Computed values

Compound & Case & Theory & Remark & Result \\
\hline
a-InGaZnO$_{4}$ at a low density of 4.75 g/cm³ & In atom (bonded to 4 O; to 5 O without the defect; 2.62 Å from the defect) at an O vacancy holding one H (charge -1; as H on metal; the missing O was bonded to 3 In; nearest metals In at 2.0 Å, In at 2.6 Å, In at 2.9 Å, Zn at 3.1 Å and In at 3.6 Å) & LAK on r²SCAN geometries & such values missed their lab check, which had only other elements; a learned potential made the glass; metals trap two of the electrons, and in HSE06 such forms are almost never as stable as charge +1 & ¹¹⁵In quadrupole coupling C_Q (eQV_zz/h) 496 MHz \\
amorphous oxide with a metal composition of In:Ga:Zn = 3:1:1 & In atom (bonded to 6 O; 3.16 Å from the defect) at an O vacancy holding two H (charge 0; as two H on metals; the missing O was bonded to 3 In; nearest metals In at 2.0 Å, In at 2.2 Å, In at 2.5 Å, Zn at 2.6 Å and In at 3.6 Å) & DFT-r2SCAN & such values missed their lab check, which had only other elements; a learned potential made the glass & ¹¹⁵In quadrupole coupling C_Q (eQV_zz/h) 70 MHz; quadrupolar asymmetry parameter η$_{Q}$ 0.40 \\
amorphous ternary oxide containing indium and gallium in a mole ratio of 1 to 1 & In atom (bonded to 6 O; to 5 O without the defect; 3.09 Å from the defect) at an O vacancy (charge +2; the missing O was bonded to 1 In and 2 Ga; nearest metals Ga at 2.3 Å, Ga at 2.3 Å, Ga at 2.6 Å, Ga at 2.8 Å and In at 3.1 Å) & HSE06 on r²SCAN geometries & such values missed their lab check, which had only other elements; a learned potential made the glass & ¹¹⁵In quadrupole coupling C_Q (eQV_zz/h) -425 MHz \\
non-crystalline In$_{2}$O$_{3}$ & In atom (bonded to 6 O; to 4 O without the defect; 2.75 Å from the defect) at interstitial H (charge -1; as a hydroxyl; nearest metals In at 2.6 Å, In at 2.6 Å, In at 2.8 Å, In at 2.9 Å and In at 3.0 Å) & DFT-r2SCAN & such values missed their lab check, which had only other elements; a learned potential made the glass; it may ionize in a larger cell; metals trap two of the electrons, and in HSE06 such forms are almost never as stable as charge +1; includes a lasting rearrangement of the glass & ¹¹⁵In quadrupole coupling C_Q (eQV_zz/h) -193 MHz; quadrupolar asymmetry parameter η$_{Q}$ 0.74 \\
amorphous In-Ga-Zn oxide (In:Ga:Zn = 2:1:1) & In atom (neighbours O at 2.09, 2.12, 2.21 and 2.23 Å; H at 1.74 Å; nearest metal Zn at 3.28 Å; 1.74 Å from the defect) at interstitial H (charge -1; as H on metal; nearest metals In at 1.7 Å, Zn at 2.3 Å, Ga at 3.0 Å, In at 3.4 Å and In at 3.4 Å) & HSE06 on r²SCAN geometries & such values missed their lab check, which had only other elements; a learned potential made the glass; usually not the lowest form at this charge & ¹¹⁵In quadrupole coupling C_Q (eQV_zz/h) -357 MHz; quadrupolar asymmetry parameter η$_{Q}$ 0.63 \\